Within r²SCAN+rVV10, I2Te (space group P42/mnm) is found to have a magnetic moment per atom of 0.00 Bohr magnetons per atom.

Nb3NiSi2 (space group I4/mcm) was studied in r²SCAN, where its magnetic moment per atom equals 0.00 Bohr magnetons per atom.

Within r²SCAN+rVV10, Ga2SiTe5 (space group Cc) is found to have a magnetic moment per atom of 0.00 Bohr magnetons per atom.

Bi4GaYZn3 (space group P3m1) was studied in r²SCAN+rVV10, where its magnetic moment per atom equals 0.00 Bohr magnetons per atom.

Within GGA-PBEsol, Au2AgGa (space group Pmc21) is found to have a magnetic moment per atom of 0.00 Bohr magnetons per atom.

AlFe7Ni2 (space group P4/mmm) was studied in r²SCAN (remark: the magnetic order is undecided), where its magnetic moment per atom equals 0.00 Bohr magnetons per atom.

Within r²SCAN+rVV10, Zn3(AsO4)2 (space group Cmce) is found to have a magnetic moment per atom of 0.00 Bohr magnetons per atom.

La5O12Ti3 (space group P21/c) was studied in r²SCAN+U (remark: the magnetic order is undecided), where its magnetic moment per atom equals 0.05 Bohr magnetons per atom.

In2S3 (space group R-3c) was studied in r²SCAN, where its magnetic moment per atom equals 0.00 Bohr magnetons per atom.

O5RuTa (space group P21/c) was studied in r²SCAN+rVV10, where its magnetic moment per atom equals 0.00 Bohr magnetons per atom.

Cu3O4Ru (space group P-1) was studied in r²SCAN (remark: the magnetic order is undecided), where its magnetic moment per atom equals 0.00 Bohr magnetons per atom.

Ba2BiCoO5 (space group P21/c) was studied in r²SCAN+U, where its magnetic moment per atom equals 0.00 Bohr magnetons per atom.

Ba2PF (space group R-3m) was studied in r²SCAN, where its magnetic moment per atom equals 0.00 Bohr magnetons per atom.

Hf4N8Sc3 (space group C2/m) was studied in r²SCAN, where its magnetic moment per atom equals 0.00 Bohr magnetons per atom.

Within r²SCAN+rVV10, As2Mn3 (space group C2/m) is found to have a magnetic moment per atom of 0.00 Bohr magnetons per atom.

Within r²SCAN+U, ScTi3O6 (space group I213) is found to have a magnetic moment per atom of 0.30 Bohr magnetons per atom.